Simulation summary

Within DFT-PBEsol, tetragonal ScGe$_2$NbO$_8$ (I$\bar{4}$m2) is found to have a volume of 11.2 Å³ per atom.
Within RPBE, trigonal Zr$_2$WMoS$_8$ (P3m1) is found to have a density of states within about 0.4 eV of the Fermi energy of 0.154 states/eV per atom.